Calculated properties

Task: estimate the r²SCAN result for a C dangling bond (backed by three C, a C on a Si site of the top layer) with added Br near the interface of SiO2 on the polar faces of 4H-SiC (model 4) (1.1 Å into the 4H-SiC from interface 1, the Si face, (0001), of 4H-SiC against SiO2) (remark: one site in one model; shallow levels aren't counted; a lower structure may be missing; its depth differs with its charge).
Answer: most stable charge state from the VBM to the CBM of 4H-SiC 0.00 e